{"compound": "clean TiN (100) facet", "system": "reaction RuO4 → RuO4* (between the inhibitors) at a full inhibitor layer of 1-hexyne (bound by BuCCH → C6H9* + ½ H2; 5.6 per nm²), 1.78 nm² cell", "method": "rev-vdW-DF2//r2SCAN+rVV10", "remark": "not checked against measurements; the inhibitors move aside, over an unknown barrier; the top may be a constrained point on the way into the layer", "TS energy relative to separated reactants [eV]": -0.34}
{"compound": "clean (110) surface of tungsten", "system": "reaction [C6H6N]* + MoF6 → F* + [C6H6N]MoF5* at a full inhibitor layer of aniline (bound by aniline → C6H6N* + ½ H2; 2.7 per nm²), 1.48 nm² cell", "method": "optB88-vdW//r2SCAN+rVV10", "remark": "not checked against measurements; an unconfirmed saddle", "TS energy relative to separated reactants [eV]": -1.09, "activation energy from the adsorbed state [eV]": 1.05}